Calculated properties

monoclinic GaAl$_{2}$P$_{2}$Sb in Cm
functional: PBEsol
bulk modulus B: 73 GPa

trigonal Hf$_{2}$CN$_{4}$ in P-3m1
functional: optB88-vdW
bulk modulus B: 175 GPa

rhombohedral Ba$_{3}$SrO$_{3}$ in R3m
functional: N12
bulk modulus B: 36 GPa

monoclinic Co$_{2}$Cu$_{2}$Ni in C2/m
functional: EAM (force field)
bulk modulus B: 157 GPa

Ta3TiRu4 in Im-3m
functional: SevenNet-0 (machine-learned potential)
bulk modulus B: 242 GPa

triclinic TaNbP$_{4}$ in P-1
functional: MACE-MPA-0 (machine-learned potential)
bulk modulus B: 158 GPa

Mg3Sc3Pd2Au in P-62m
functional: PBEsol
bulk modulus B: 86 GPa

cubic BaF2 in Fm-3m
functional: HISS
bulk modulus B: 61 GPa
observed: bulk modulus = 57 GPa